V_C near the SiO2/4H-SiC(1-100) interface, 0.2 Å into the 4H-SiC from interface 1, at a site bonded to 1 O + 3 Si; HSE (remark: one site in one model; one charge is only metastable; the defect moves or rebonds away from this site; its rebonding leaves an atom further out short of a bond; not converged with the cell's size; this method missed its lab check); transition level above valence band of 4H-SiC (0/-2) 3.78 eV; transition level below conduction band of 4H-SiC (0/-2) -0.65 eV; transition level above valence band of amorphous SiO2 (0/-2) 5.93 eV; transition level below conduction band of amorphous SiO2 (0/-2) 1.54 eV; transition level above valence band of 4H-SiC (-1/-2) 3.76 eV; transition level below conduction band of 4H-SiC (-1/-2) -0.62 eV